With r2SCAN, we obtain for Nb at the Σ13 (510)[001] symmetric tilt grain boundary in bcc Mo (substituting on the most open Mo site, one solute atom per 0.76 nm²) (remark: this method missed its lab check) a segregation energy ΔE<sub>seg</sub> from a bulk Mo substitutional site (negative if bound) of -0.44 eV. With B2GP-PLYP-D3(BJ)//ωB97X-D3(BJ), we obtain for ion-pair production in the gas phase (e + WOF<sub>2</sub> → WOF⁺ + F⁻ + e) (remark: not checked against measurements) a reaction threshold energy from thermochemistry at 0 K of 11.53 eV. With r2SCAN, we obtain for an O atom (bonded to 2 In and 2 Zn; 2.96 Å from the defect) at an O vacancy holding two H (charge 0; as two H on metals; the missing O was bonded to 1 In, 1 Ga and 2 Zn; nearest metals Ga at 1.9 Å, Zn at 2.1 Å, Zn at 2.1 Å, In at 2.4 Å and Zn at 3.3 Å) in amorphous InGaZnO_x (In/Ga/Zn molar ratio 2/1/3) (remark: such values missed their lab check; a learned potential made the glass) a C_Q(¹⁷O) of 5.58 MHz and an electric-field-gradient (EFG) asymmetry η of 0.14. With rev-vdW-DF2//r²SCAN+rVV10, we obtain for the reaction Ru(chd)(CO)3 → Ru(chd)(CO)2* + CO* (Ru(chd)(CO)3 = tricarbonyl(1,3-cyclohexadiene)ruthenium) at a full inhibitor layer of (dimethylamino)trimethylsilane (bound by SiMe3(NMe2) → SiC5H14N* + ½ H2; 1.9 per nm²), less one molecule per cell, on Ru (0001), bare (1.57 nm² cell) (remark: not checked against measurements; the inhibitors move aside, over an unknown barrier) an E<sub>TS</sub> relative to the separated reactants of -3.27 eV, an activation barrier relative to the adsorbed state of 0.08 eV, a TS energy on the inhibited surface relative to that on the uninhibited surface, each at its best site of 0.17 eV and an energy of the adsorbed products relative to the separated reactants of -3.90 eV.